First-principles data

## Ca2SiB2O7 (P-421m), N on O's site, site 8f at 0.08 0.18 0.81
r2SCAN with HSE06 band edges results
number of singly occupied orbitals in the +2 charge state: 1
number of singly occupied orbitals in the 0 charge state: 1
number of singly occupied orbitals in the -1 charge state: 0.00

## Cd3ZnTe4 (I-42m), Te on Zn's site
HSE06 hybrid DFT results
E(2+/+) - E_VBM: 0.22 eV
E_CBM - E(2+/+): 1.49 eV
E(+/0) - E_VBM: 0.46 eV
E_CBM - E(+/0): 1.25 eV
E(0/2-) - E_VBM: 1.41 eV
E_CBM - E(0/2-): 0.30 eV

## (10-12) Cu1 Ga1 Hf1 surface (P63/mmc), terminated by CuGa over 2 Hf
r2SCAN meta-GGA results
WF: 4.09 eV

## Mn3Co4Ge (I4/mmm), (101) surface, ending in half a plane of Ge over Co
r2SCAN meta-GGA results
Mn magnetic moment (topmost sites, within atomic spheres): 3.60 μ_B